First-principles data

r2SCAN predicts that AlZn3Y4 (space group Pmmm, #47) has a density of states within about 0.4 eV of the Fermi level of 0.689 states/eV per atom.

rVV10 gives a sheet of SnVHfS6 (space group Cm, #8) (1 layer) a magnetic moment of 0.1 μB per atom.

rVV10 gives a sheet of TiHf2Se2Te4 (space group C2/m, #12) (2 layers) a cleavage energy of 0.4 J/m².

MACE-MPA-0 (machine-learned potential) gives AlPtFeHf (space group F-43m, #216) a shear modulus (Hill average) of 43.01 GPa, a Young's modulus (Hill average) of 119.0 GPa, an elastic constant C11 of 187.5 GPa, an elastic constant C12 of 161.2 GPa, an elastic constant C44 of 89.79 GPa and a Poisson's ratio (Hill average) of 0.383.

MACE-MPA-0 (machine-learned potential) gives BiSb3S6 (space group P21/m) a formation energy of -0.3 eV per atom.

PBEsol gives a (11-20) film of Sn2MgAs2 (about 8 Å thick (on the ordered crystal's own axes), with Zn for the outermost Sn) a computed band gap of 0.0 eV.

PBEsol gives the (111) surface of Zr3Sn (space group Pm-3m) (12.7 Å film) a computed band gap of 0.0 eV. In experiments on bulk Zr3Sn (A15, Pm-3n), the band gap is 0 eV (a metal, no gap).

PBEsol gives ZrInAl2 (space group I-4m2) a volume of 19 Å³ per atom.